Within HSE06, neutral Cu on the W site (14-fold site) in W₂RuCuAl₄ (Pmm2, #25) (simulation box of 32 atoms) is found to have a density of states within about 0.4 eV of the Fermi energy of 0.298 states/eV per atom.
Within OFR2, spinel Mg₂VO₄ is found to have a density of states within about 0.4 eV of the Fermi energy of 0.366 states/eV per atom, a spin polarization near the Fermi level of 100 % and a highest spin magnetic moment among all atomic sites of 0.979 μ_B.
Y substituting for Ti in 1T-TiSe₂ (P3̄m1, #164) (site fraction 1/9) was studied in HSEsol, where its density of states within about 0.4 eV of the Fermi energy equals 0.143 states/eV per atom.
Nb substituting for Ti in Ti₂AlC MAX phase (P6₃/mmc, #194) (site fraction 1/16) was studied in TM, where its density of states within about 0.4 eV of the Fermi energy equals 0.388 states/eV per atom.
Mo substituting for Ti (8-fold site) in Ti₅Rh₃ (P6₃/mcm, #193) (site fraction 1/20) was studied in MS-PBEl, where its density of states within about 0.4 eV of the Fermi energy equals 1.030 states/eV per atom.
Zn substituting for Si in FeSi (Pm-3m) (1 in 16) was studied in r2SCAN, where its density of states within about 0.4 eV of the Fermi energy equals 0.169 states/eV per atom.
Within r²SCAN+rVV10, TiCu₃O₄ (Cm, #8) is found to have a density of states within about 0.4 eV of the Fermi energy of 0.478 states/eV per atom.
Within r2SCAN, Ga substituting for Sn (site 3 of 3) in AuCuSn₂ (P1̄, #2) (site fraction 1/12) is found to have a density of states within about 0.4 eV of the Fermi energy of 0.328 states/eV per atom.
Within r²SCAN+rVV10, Nb substituting for Cr in A15 Cr₃Si (site fraction 1/24) is found to have a density of states within about 0.4 eV of the Fermi energy of 0.631 states/eV per atom.
Within HSE12s, 211 MAX phase Ta₂AlC is found to have a density of states within about 0.4 eV of the Fermi energy of 0.257 states/eV per atom.
MnFe₃Ni₆ (P2₁/m, #11) was studied in r2SCAN, where its density of states within about 0.4 eV of the Fermi energy equals 0.611 states/eV per atom, its spin polarization near the Fermi level equals -47.60 % and its highest spin magnetic moment among all atomic sites equals 3.624 μ_B.
Within r2SCAN, Bi substituting for Zr in Y₅Zr₃N₈ (R3̄m, #166) (site fraction 1/6) is found to have a density of states within about 0.4 eV of the Fermi energy of 0.182 states/eV per atom.
Within r²SCAN+rVV10, P substituting for S (next to 3 Mo) in MoTaS₄ (P6̄m2, #187) (site fraction 1/16) is found to have a density of states within about 0.4 eV of the Fermi energy of 0.449 states/eV per atom.
Within r²SCAN+SOC, Si substituting for Ga in Au₂Ga₂Sn (P6₃/mmc, #194) (site fraction 1/12) is found to have a density of states within about 0.4 eV of the Fermi energy of 0.301 states/eV per atom.
Within SG4, In substituting for Rh in L10 VRh (site fraction 1/16) is found to have a density of states within about 0.4 eV of the Fermi energy of 1.004 states/eV per atom.
The neutral Y vacancy in La₃Y₂Sn₃ (P6₃/mcm, #193) (simulation box of 32 atoms) was studied in r2SCAN, where its density of states within about 0.4 eV of the Fermi energy equals 0.774 states/eV per atom.
Within HISS, Sr₂Pd₃ZnSi₄ (C222, #21) is found to have a density of states within about 0.4 eV of the Fermi energy of 0.314 states/eV per atom.
Neutral Pt on the Zn site (8-fold site) in Mg₅PtZn₄ (P4/mmm, #123) (simulation box of 40 atoms) was studied in r2SCAN, where its density of states within about 0.4 eV of the Fermi energy equals 0.287 states/eV per atom.
Within rVV10, Se substituting for S in 1T-TiS2 (P-3m1) (1 in 18) is found to have a density of states within about 0.4 eV of the Fermi energy of 0.257 states/eV per atom.
2H-NbSe₂ was studied in rVV10, where its density of states within about 0.4 eV of the Fermi energy equals 0.755 states/eV per atom.
NbBC (P6̄m2, #187) was studied in MS-B86bl, where its density of states within about 0.4 eV of the Fermi energy equals 0.354 states/eV per atom.
Within r²SCAN+SOC, Nb substituting for Pd in B2 PdAl (Pm-3m) (1 in 16) is found to have a density of states within about 0.4 eV of the Fermi energy of 0.343 states/eV per atom.
Within r²SCAN+SOC, Al substituting for Si in W₂Si (Fddd, #70) (site fraction 1/12) is found to have a density of states within about 0.4 eV of the Fermi energy of 0.472 states/eV per atom.
The neutral W vacancy in NbWTe₄ (P3̄m1, #164) (simulation box of 48 atoms) was studied in rVV10 (remark: doubtful: the cells may differ in a second way, such as a distortion that only some of them made, so their differences needn't come from the stated change), where its density of states within about 0.4 eV of the Fermi energy equals 0.644 states/eV per atom.